Crystal	Symmetry	System	Theory	Remark	Result
Mo2RhCo	P4/mmm	-	DFT-PBEsol	-	mean Fermi velocity 5.127 10⁵ m/s; shear modulus (Hill average) 144.6 GPa; Young's modulus (Hill average) 371.9 GPa; elastic constant C11 560.2 GPa; elastic constant C12 112.9 GPa; elastic constant C13 198.7 GPa
BiInAu₂	P4/mmm	uniaxially strained by -2.25% along [100]	LAK	doubtful	mean Fermi velocity 9.762 10⁵ m/s
Si₂CGe	C2/m	-	DFT-PBEsol	-	mean Fermi velocity 7.333 10⁵ m/s
CuInSb	I4mm	-	hybrid DFT (HSE06)	doubtful	mean Fermi velocity 11.91 10⁵ m/s
TiN	P6₃/mmc	pressurized to 1.5 GPa	SCAN	doubtful	mean Fermi velocity 3.709 10⁵ m/s
NbTaN₂	P-3m1	(11-20) biaxial strain, ε∥ = +1.5%, ε⊥ = 0	optB88-vdW	doubtful	mean Fermi velocity 4.090 10⁵ m/s
Ga₂AgPd	P4/mmm	-	DFT-PBEsol	doubtful	mean Fermi velocity 8.676 10⁵ m/s
AgZnIn2	R-3m	-	r²SCAN+rVV10+SOC	doubtful	mean Fermi velocity 9.769 10⁵ m/s
quaternary Heusler CrFeCoGe	F-43m	+1.6% biaxial strain in the (001) plane	r²SCAN+rVV10	-	mean Fermi velocity 1.990 10⁵ m/s; spin polarisation near the Fermi level 95.08 %; largest spin moment on one atom 2.104 μB; orbital moment of the most magnetic element -0.010 μB; energy relative to the unstrained cell 2.003 meV/atom
tetragonal CsO₂	-	(001) plane strained biaxially by +1.2%	optB88-vdW	-	mean Fermi velocity 0.940 10⁵ m/s; energy relative to the unstrained cell 0.673 meV/atom; mean in-plane stress, positive in tension 0.755 GPa
WHfB₂	Amm2	-	DFT (r2SCAN)	doubtful	mean Fermi velocity 4.987 10⁵ m/s
ZrBaN₂	R-3m	(10-10) plane strained biaxially by +0.8%	DFT (LDA)	-	mean Fermi velocity 3.039 10⁵ m/s
In₂AgAu	P3m1	pressurized to 2 GPa	TPSS	doubtful	mean Fermi velocity 9.596 10⁵ m/s
SnHf₂	I4/mmm	(001) biaxial strain, ε∥ = +3%, ε⊥ = 0	hybrid DFT (HSE06)	-	mean Fermi velocity 4.448 10⁵ m/s; energy relative to the unstrained cell 32.38 meV/atom; mean in-plane stress, positive in tension 7.413 GPa
SnInAu	R3m	-	DFT-PBEsol	doubtful	mean Fermi velocity 10.51 10⁵ m/s
UCo2In	Fm-3m	-	DFT-PBEsol	-	mean Fermi velocity 2.114 10⁵ m/s; spin polarisation near the Fermi level 29.92 %